Relaxed structures from a DFT study of one impact of a neutral 50 eV Ar atom on Si(111), with one CH3 on each top Si atom; incident along the normal, aimed at a point 0.1 Å from the highest Si atom, on a line that passes 0.96 Å from H 2.3 Å above the top and 0.99 Å from H 2.3 Å above the top

They can include metastable forms, forms that only their symmetry keeps from distorting, and reference structures, such as a clean host or a free molecule. Many lattices were held, and may come from another functional. Learned potentials proposed many of the starting structures, and made any amorphous part.

A slab after an impact (1 Ar, 9 C, 36 H and 72 Si atoms), relaxed in r2SCAN with the first 27 atoms held:
118
Lattice="5.7655 9.9861 0 -11.531 0 0 0 0 28" pbc="T T F"
H -9.612 1.111 2
H -5.769 1.111 2
H -1.925 1.111 2
H -7.69 4.44 2
H -3.847 4.44 2
H -0.003 4.44 2
H -5.769 7.769 2
H -1.925 7.769 2
H 1.919 7.769 2
Si -9.609 1.11 3.495
Si -5.766 1.11 3.495
Si -1.922 1.11 3.495
Si -7.687 4.438 3.495
Si -3.844 4.438 3.495
Si 0 4.438 3.495
Si -5.766 7.767 3.495
Si -1.922 7.767 3.495
Si 1.922 7.767 3.495
Si -7.687 0 4.28
Si -3.844 0 4.28
Si 0 0 4.28
Si -5.766 3.329 4.28
Si -1.922 3.329 4.28
Si 1.922 3.329 4.28
Si -3.844 6.657 4.28
Si 0 6.657 4.28
Si 3.844 6.657 4.28
Si 0.778 3.916 6.207
Si -5.723 3.319 6.648
Si -1.884 3.361 6.648
Si -7.654 6.587 6.594
Si -3.8 6.668 6.647
Si -5.737 9.926 6.646
Si 1.947 9.98 6.628
Si 0.011 6.677 6.66
Si -1.892 9.975 6.654
Si -3.806 2.194 7.444
Si -5.711 5.537 7.392
Si 3.85 8.796 7.363
Si -1.893 5.559 7.486
Si -3.796 8.874 7.483
Si 0.038 8.902 7.475
Si -7.513 2.124 7.599
Si -0.14 2.081 7.615
Si 1.926 5.664 7.592
Si -9.486 3.245 8.086
H -7.5 6.672 9.109
Si -6.253 5.964 9.631
Si 3.795 8.941 9.693
Si -3.584 1.926 9.784
Si -7.34 2.178 9.941
Si 0.502 2.485 9.882
Si -1.858 5.54 9.852
Si 0.079 8.841 9.856
Si -3.737 8.924 9.862
Si 2.022 5.59 9.966
C -2.285 0.698 10.098
H -4.804 4.573 10.312
Si -5.522 1.021 10.75
Si -9.273 1.137 10.723
Si -7.604 4.388 10.71
Si 0.097 4.597 10.741
Si -1.854 7.754 10.654
Si 2.022 7.802 10.682
Si -5.742 8.006 10.684
Si -3.445 4.094 10.774
Si -1.009 1.186 11.238
H -0.062 0.025 11.396
Si -7.543 4.357 13.041
Si -5.608 7.83 13.048
Si -1.757 7.796 13.013
Si 2.148 7.866 13.032
Si -5.477 1.113 13.091
Si -9.31 1.203 13.079
Si -3.607 4.411 13.106
Si 0.153 4.54 13.072
Si -1.608 1.289 13.461
Si -5.584 3.343 13.833
Si -7.548 6.62 13.821
Si -3.682 6.673 13.779
Si 0.233 6.753 13.832
Si -7.428 0.044 13.868
Si -11.207 0.091 14.05
Si -3.561 0.058 13.951
Si -1.676 3.509 14.111
C -5.65 3.334 15.734
C -3.721 6.644 15.687
C -7.531 6.672 15.722
C 0.199 6.728 15.73
C -1.659 9.959 15.77
C -11.048 0.033 15.939
C 2.121 9.971 15.857
C -1.673 3.597 16.009
H -6.354 2.576 16.093
H -5.985 4.303 16.121
H -4.299 5.791 16.056
H 3.339 5.909 16.144
H -0.487 5.957 16.095
H -6.522 6.495 16.111
H 1.195 6.497 16.125
H -2.708 6.566 16.096
H -4.173 7.555 16.089
H -0.121 7.688 16.148
H 3.67 7.652 16.086
H -2.227 9.098 16.14
H -7.873 0.88 16.189
H -4.666 3.118 16.166
H 1.607 9.072 16.208
H -0.638 9.879 16.156
H -4.174 0.857 16.254
H 0.382 1.048 16.339
H -4.327 9.62 16.286
H 3.128 9.971 16.291
H -2.22 2.735 16.409
H -0.651 3.549 16.399
H -2.148 4.501 16.399
H -6.082 9.404 16.369
Ar -9.291 3.461 17.163
